DFT results

Within DFT (LDA), Y6AlTe2 (space group P-62m) is found to have a density of states within about 0.2 eV of the Fermi energy of 1.600 states/eV per atom.